First-principles data

With GGA-PBEsol, we obtain for monoclinic AuBr$_{2}$ClCs in Cm (-2% (100) biaxial strain) a longest Cs–neighbour distance in the first coordination sphere of 3.947 angstrom and a strain along the (100) plane normal of 2.096 %. Calculations on monoclinic Cs-Ba compound CsBa in C2/m (uniaxial [010] strain of +1%) with GGA-PBEsol yield a longest Cs–neighbour distance in the first coordination sphere of 5.189 angstrom and a strain averaged over the two transverse directions of -0.302 %. With GGA-PBEsol, we obtain for orthorhombic Br$_{2}$CsISn in Amm2 a longest Cs–neighbour distance in the first coordination sphere of 4.231 angstrom. Calculations on orthorhombic CCsNS in Pnma (+0.5% (001) biaxial strain) with GGA-PBEsol yield a longest Cs–neighbour distance in the first coordination sphere of 3.364 angstrom and a strain along the (001) plane normal of -0.280 %. Calculations on orthorhombic CsCu$_{2}$Br$_{3}$ (cesium copper bromide) in Cmcm (uniaxial [010] strain of -0.5%) with r²SCAN yield a longest Cs–neighbour distance in the first coordination sphere of 3.841 angstrom and a strain averaged over the two transverse directions of 0.140 %. Calculations on orthorhombic Br$_{3}$Cs$_{2}$I$_{3}$Sn$_{2}$ in Cmmm (uniaxial [100] strain of -0.5%) with GGA-PBEsol yield a longest Cs–neighbour distance in the first coordination sphere of 4.904 angstrom and a strain averaged over the two transverse directions of 0.060 %.